Simulation summary

## MoNb2Se2Te4 (No. 156), chlorine-for-selenium substitution (site 1 of 2), on 1 of 8 sublattice sites
SevenNet-0 (machine-learned potential) results
remark: doubtful: it includes the strain energy of another functional's geometry
substitution energy: 0.2 eV

## Pb3S2Se (C2/c), I substituting for Se, 1 in 6
r2SCAN meta-GGA results
remark: doubtful
substitution energy: 0.5 eV

## Ga5Co (No. 140), cadmium-for-gallium substitution (2-fold site), on 1 of 20 sublattice sites
r2SCAN meta-GGA results
substitution energy: 1.1 eV

## Mg3BN3 (P63/mmc), Ta substituting for Mg (3-fold site), 1 in 24
r2SCAN meta-GGA results
substitution energy: 2.7 eV

## In2CdO4 (No. 141), platinum-for-cadmium substitution, on 1 of 4 sublattice sites
r2SCAN meta-GGA results
remark: doubtful: the run may have ended in a false, metastable or unconverged electronic or spin state
substitution energy: 4.8 eV

## In3AlSe6 (Cm), Bi substituting for Se (site 2 of 6), 1 in 18
r2SCAN+rVV10 results
remark: doubtful
substitution energy: 1.8 eV

## HfCuGe2 (P4/nmm), Y substituting for Hf, 1 in 8
AM05 results
remark: doubtful: it includes the strain energy of another functional's geometry
substitution energy: 0.1 eV

## Ge3Si2 (Imm2), P substituting for Si (site 2 of 4), 1 in 20
SOGGA results
remark: doubtful: it includes the strain energy of another functional's geometry
substitution energy: 0.5 eV

## Al3Ni2Pt (No. 47), gallium-for-aluminum substitution (next to 6 Al, 6 Ni and 2 Pt), on 1 of 12 sublattice sites
DFT (PBEsol) results
substitution energy: 0.6 eV

## BiBr (No. 2), tin-for-bismuth substitution (site 1 of 4), on 1 of 16 sublattice sites
DFT-LDA results
remark: doubtful: it includes the strain energy of another functional's geometry
substitution energy: 0.3 eV

## GaCoCuO4 (No. 74), rhodium-for-cobalt substitution, on 1 of 4 sublattice sites
r2SCAN meta-GGA results
remark: not the ground state; doubtful
substitution energy: 2.5 eV

## WTiCN (No. 143), vanadium-for-titanium substitution (site 3 of 3), on 1 of 9 sublattice sites
BEEF-vdW results
remark: doubtful: it includes the strain energy of another functional's geometry
substitution energy: 0.6 eV

## chalcopyrite CuGaTe2 (I-42d), Li substituting for Cu, 1 in 8
vdW-DF-cx results
remark: doubtful: it includes the strain energy of another functional's geometry
substitution energy: -1.7 eV

## zinc-blende AlN, zinc-for-aluminum substitution, on 1 of 27 sublattice sites
r2SCAN+D3(BJ) results
substitution energy: 4.8 eV

## Mg5GaSn (P4/mmm), Si substituting for Ga, 1 in 8
r2SCAN meta-GGA results
substitution energy: 0.3 eV

## GaInSb2 (No. 26), lead-for-indium substitution, on 1 of 8 sublattice sites
DFT-LDA results
remark: doubtful: it includes the strain energy of another functional's geometry
substitution energy: 0.9 eV